Calculated properties

Sr<sub>3</sub>HfTi<sub>2</sub>O<sub>9</sub> (space group P4/mmm, #123)
functional: PBEsol
remark: without LO-TO splitting
ω<sub>max</sub>(Γ): 793 cm^-1